Computed values

Sn3O4 in P21/c / LDA / volume: 15.6 Å³/atom